Simulation summary

Within r²SCAN, F4K3Tl in Amm2, #38 is found to have an average atomic basin volume of potassium from Bader analysis of 19.7 Å³, an average atomic basin volume of thallium from Bader analysis of 28.6 Å³ and an average atomic basin volume of fluorine from Bader analysis of 17.3 Å³. Within r²SCAN+U, FeMnO6Ti2 in P1, #1 is found to have a mean combined spin moment of each Mn atom and the polarization it induces of 5 Bohr magnetons and a mean combined spin moment of each Fe atom and the polarization it induces of 4 Bohr magnetons.